Calculated properties

The reaction Si-N + H2 → Si-H + H-N of one molecule with one Si-N bond in hydrogenated amorphous silicon carbonitride (SiCN:H) with 39% H (modelled as Si36N22C28H54) (at one 1.79 Å bond picked for a low transition state, with the attacked Si bonded to 1 N and 3 C, and the leaving N to 3 Si at angles of 106° and 115° to the bond) was studied in transition-state theory on r2SCAN+rVV10 (remark: not checked against measurements; the glass is a bond-switching model; other bonds change too; the highest of 2 saddles; rough, as the saddle's unstable mode wasn't resolved; no tunnelling or back reaction), where its log10 of the pre-exponential factor in s⁻¹ at 900 °C, including the zero-point contribution equals 7.7.

The reaction P-O + H2O → P-OH + H-O of one molecule with one P-O bond in Si₃₂P₄O₇₄ supercell representing PSG with Si/P = 8 (single site picked for low TS energy, d(P–O) = 1.56 Å, attacked P coordination 4 O, leaving O coordination 1 P + 1 Si, ∠P–O–Si = 153°) was studied in transition-state theory on r2SCAN+rVV10 (remark: not checked against measurements; the glass is a bond-switching model; other bonds change too; the highest of 2 saddles; the H passes by way of another atom; rough, as the saddle's unstable mode wasn't resolved; a higher saddle may lie on the way; no tunnelling or back reaction), where its log10 of the pre-exponential factor in s⁻¹ at 900 °C, including the zero-point contribution equals 12.1.

The reaction Si-O + HF → Si-F + H-O of one molecule with one Si-O bond in porous methylated silica glass (SiCOH) containing two CH3 groups per three Si (modeled by Si₂₇C₁₈O₄₅H₅₄) (site selected as typical, Si–O distance 1.63 Å, first shell of 3 O and 1 C for the attacked Si and 2 Si for the leaving O, Si–O–Si = 133°) was studied in transition-state theory on r2SCAN+rVV10 (remark: not checked against measurements; the glass is a bond-switching model; no tunnelling or back reaction), where its log10 of the pre-exponential factor in s⁻¹ at 25 °C, including the zero-point contribution equals 13.1, its log10 of the rate constant in s⁻¹ from the pre-reaction complex at 400 °C equals 2.4, its log₁₀ k_eff (effective rate per bond in s⁻¹, equilibrium with 1 bar gas, 400 °C) equals -1.3, its log10 of the pre-exponential factor in s⁻¹ at 400 °C, including the zero-point contribution equals 12.5, its log10 of the rate constant in s⁻¹ from the pre-reaction complex at 900 °C equals 6.5 and its log₁₀ k_eff (effective rate per bond in s⁻¹, equilibrium with 1 bar gas, 900 °C) equals 1.7.

The reaction Si-O + H2 → Si-H + H-O of one molecule with one Si-O bond in glassy HfSiO₄ (reaction at Si in 4-fold O coordination, cleaving a representative 1.65 Å bond to O that is linked to 1 Si and 2 Hf at 95° and 127° to the cleaved bond) was studied in transition-state theory on r2SCAN+rVV10 (remark: not checked against measurements; a learned potential made the glass; other bonds change too; a higher saddle may lie on the way; no tunnelling or back reaction), where its log10 of the pre-exponential factor in s⁻¹ at 25 °C, including the zero-point contribution equals 10.8, its log10 of the pre-exponential factor in s⁻¹ at 400 °C, including the zero-point contribution equals 11.0 and its log10 of the pre-exponential factor in s⁻¹ at 900 °C, including the zero-point contribution equals 10.9.

Within transition-state theory on r2SCAN+rVV10, the reaction Si-O + H2 → Si-H + H-O of one molecule with one Si-O bond in glassy Si₂N₂O (for one 1.63 Å Si–O bond selected for low transition-state energy, attacked Si coordinated by 3 O and 1 N, leaving O by 2 Si, Si–O–Si angle 120°) (remark: not checked against measurements; a learned potential made the glass; the attacked bond doesn't fully break; no tunnelling or back reaction) is found to have a log10 of the pre-exponential factor in s⁻¹ at 900 °C, including the zero-point contribution of 11.3.

The reaction Si-N + HF → Si-F + H-N of one molecule with one Si-N bond in glassy Si₄O₅N₂ (cleavage of one typical 1.71 Å bond between the attacked Si (bonded to 1 O, 3 N) and N (bonded to 3 Si, at 113° and 119° to the cleaved bond)) was studied in transition-state theory on r2SCAN+rVV10 (remark: not checked against measurements; a learned potential made the glass; the attacked bond doesn't fully break; no tunnelling or back reaction), where its log10 of the pre-exponential factor in s⁻¹ at 900 °C, including the zero-point contribution equals 12.4.

Within transition-state theory on r2SCAN+rVV10, the reaction Si-Si + HF → Si-F + H-Si of one molecule with one Si-Si bond in amorphous SiC:H with a hydrogen content of 42 at.% (simulation cell Si₄₀C₄₄H₆₀) (at one 2.47 Å bond selected for low transition-state energy, attacked Si coordinated by 3 C and 1 Si, leaving Si by 3 C and 1 Si, its other bonds at 101°, 110° and 119° to the breaking bond) (remark: not checked against measurements; the glass is a bond-switching model; other bonds change too; no tunnelling or back reaction) is found to have a log10 of the pre-exponential factor in s⁻¹ at 900 °C, including the zero-point contribution of 13.5.

Within transition-state theory on r2SCAN+rVV10, the reaction Si-Si + HF → Si-F + H-Si of one molecule with one Si-Si bond in silicon-rich hydrogenated amorphous silicon nitride (SiN:H) with 13% H (modelled as Si52N56H16) (at one 2.6 Å bond picked for a low transition state, with the attacked Si bonded to 2 N and 2 Si, and the leaving Si to 1 N and 3 Si at angles of 109°, 112° and 126° to the bond) (remark: not checked against measurements; the glass is a bond-switching model; no tunnelling or back reaction) is found to have a log10 of the pre-exponential factor in s⁻¹ at 900 °C, including the zero-point contribution of 12.8.

Within transition-state theory on r2SCAN+rVV10, the reaction Si-H + HBr → Si-Br + H2 of one molecule with one Si-H bond in a-SiN:H with 20 at.% H (Si₄₄N₆₂H₂₆ model) (one representative bond, length 1.48 Å, reacting Si center with 1 H and 3 N neighbors, departing H with 1 Si) (remark: not checked against measurements; the glass is a bond-switching model; no tunnelling or back reaction) is found to have a log10 of the pre-exponential factor in s⁻¹ at 900 °C, including the zero-point contribution of 12.5.

Within transition-state theory on r2SCAN+rVV10, the reaction Si-O + HCl → Si-Cl + H-O of one molecule with one Si-O bond in F-doped silicon oxide (SiOF) with 7 at.% F (amorphous Si₃₆F₈O₆₈ model) (one site chosen for a low-lying TS, d(Si–O) = 1.63 Å, ∠Si–O–Si = 132°, 4 O on the attacked Si, 2 Si on the leaving O) (remark: not checked against measurements; the glass is a bond-switching model; the highest of 2 saddles; rough, as the saddle's unstable mode wasn't resolved; no tunnelling or back reaction) is found to have a log10 of the pre-exponential factor in s⁻¹ at 900 °C, including the zero-point contribution of 10.4.

The reaction Si-CH3 + HCl → Si-Cl + CH4 of one molecule with one Si-CH3 bond in amorphous carbon-doped silicon oxide (SiCOH) with a methyl/Si molar ratio of unity (represented by Si₂₂C₂₂O₃₃H₆₆) (one bond chosen for a low TS, 1.85 Å long, coordination 2 O + 2 C at the attacked Si and 3 H + 1 Si at the leaving C, angles to the bond at that C 111°, 111°, 113°) was studied in transition-state theory on r2SCAN+rVV10 (remark: not checked against measurements; the glass is a bond-switching model; no tunnelling or back reaction), where its log10 of the pre-exponential factor in s⁻¹ at 25 °C, including the zero-point contribution equals 12.3, its log10 of the rate constant in s⁻¹ from the pre-reaction complex at 400 °C equals 1.2, its log₁₀ k_eff (effective rate per bond in s⁻¹, equilibrium with 1 bar gas, 400 °C) equals -3.6, its log10 of the pre-exponential factor in s⁻¹ at 400 °C, including the zero-point contribution equals 12.4, its log10 of the rate constant in s⁻¹ from the pre-reaction complex at 900 °C equals 6.0 and its log₁₀ k_eff (effective rate per bond in s⁻¹, equilibrium with 1 bar gas, 900 °C) equals 0.4.

Within transition-state theory on r2SCAN+rVV10, the reaction Si-O + NH3 → Si-NH2 + H-O of one molecule with one Si-O bond in amorphous SiOCN with 11 at.% H (Si₄₀O₄₀N₁₈C₁₀H₁₄ model) (at one Si–O–Si bridge of 134° chosen for a low-energy transition state and product, scissile bond 1.65 Å, 2 O and 2 N around the attacked Si, 2 Si around the leaving O) (remark: not checked against measurements; the glass is a bond-switching model; no tunnelling or back reaction) is found to have a log10 of the pre-exponential factor in s⁻¹ at 900 °C, including the zero-point contribution of 10.1.

Within transition-state theory on r2SCAN+rVV10, the reaction Si-O + H2O → Si-OH + H-O of one molecule with one Si-O bond in densified form of amorphous SiO₂ (for one representative 1.61 Å Si–O bond, attacked Si coordinated by 4 O, leaving O by 2 Si, Si–O–Si angle 143°) (remark: not checked against measurements; the glass is a bond-switching model; other bonds change too; includes the molecule's move from another atom, where it may react more easily; no tunnelling or back reaction) is found to have a log10 of the pre-exponential factor in s⁻¹ at 25 °C, including the zero-point contribution of 14.5, a log10 of the rate constant in s⁻¹ from the pre-reaction complex at 400 °C of 4.3, a log10 of the pre-exponential factor in s⁻¹ at 400 °C, including the zero-point contribution of 13.6, a log10 of the rate constant in s⁻¹ from the pre-reaction complex at 900 °C of 8.0 and a log10 of the pre-exponential factor in s⁻¹ at 900 °C, including the zero-point contribution of 13.3.

Within transition-state theory on r2SCAN+rVV10, the reaction Si-O + NH3 → Si-NH2 + H-O of one molecule with one Si-O bond in glassy MgSiO₃ (one representative bond, r = 1.62 Å, attacked atom Si (neighbors O ×4), leaving atom O (neighbors Si ×1, Mg ×3, angles to the bond 80°/128°/139°)) (remark: not checked against measurements; a learned potential made the glass; other bonds change too; the highest of 3 saddles; includes the molecule's move from another atom, where it may react more easily; no tunnelling or back reaction) is found to have a log10 of the pre-exponential factor in s⁻¹ at 25 °C, including the zero-point contribution of 14.0, a log10 of the pre-exponential factor in s⁻¹ at 400 °C, including the zero-point contribution of 13.4 and a log10 of the pre-exponential factor in s⁻¹ at 900 °C, including the zero-point contribution of 13.2.

Within transition-state theory on r2SCAN+rVV10, the reaction Ge-S + H2O → Ge-OH + H-S of one molecule with one Ge-S bond in glassy GeS₂ (at one 2.14 Å bond selected for low transition-state and product energies, attacked Ge coordinated by 3 S, leaving S by 2 Ge, Ge–S–Ge angle 100°) (remark: not checked against measurements; a learned potential made the glass; the attacked bond doesn't fully break; no tunnelling or back reaction) is found to have a log10 of the pre-exponential factor in s⁻¹ at 25 °C, including the zero-point contribution of 14.5, a log10 of the rate constant in s⁻¹ from the pre-reaction complex at 400 °C of 4.4, a log₁₀ k_eff (effective rate per bond in s⁻¹, equilibrium with 1 bar gas, 400 °C) of 4.4, a log10 of the pre-exponential factor in s⁻¹ at 400 °C, including the zero-point contribution of 13.7, a log10 of the rate constant in s⁻¹ from the pre-reaction complex at 900 °C of 8.2 and a log₁₀ k_eff (effective rate per bond in s⁻¹, equilibrium with 1 bar gas, 900 °C) of 6.1.

The reaction P=O + NH3 → P(NH2)-OH of one molecule with one P=O bond in BPSG with an atomic ratio B:P:Si = 3:2:14 (modeled as Si₂₈B₆P₄O₇₅) (at a 1.45 Å bond chosen as representative, where the P under attack has four O neighbors at 1.45, 1.56, 1.57 and 1.58 Å and the O of the double bond is bonded to 1 P) was studied in transition-state theory on r2SCAN+rVV10 (remark: not checked against measurements; the glass is a bond-switching model; no tunnelling or back reaction), where its log10 of the pre-exponential factor in s⁻¹ at 900 °C, including the zero-point contribution equals 11.0.